DFT results

crystal, case, theory, remark, ΔBE(O 1s) relative to the O mean in the defect-free film [eV]
reduced-density amorphous InGaZnO4 (ρ = 4.75 g cm⁻³), "O atom (neighbours In at 2.09 Å (which has 5 O), In at 2.14 Å (5 O), In at 2.22 Å (5 O), In at 2.32 Å (5 O); 2.66 Å from the defect) at an O vacancy (charge +2; the missing O was bonded to 3 In; nearest metals In at 2.3 Å, In at 2.5 Å, In at 2.7 Å, Ga at 3.2 Å and Ga at 3.6 Å)", r2SCAN ΔSCF, "not checked against measurements; a learned potential made the glass; without the cell's charged background, about 0.2 eV higher per unit of positive charge", 0.56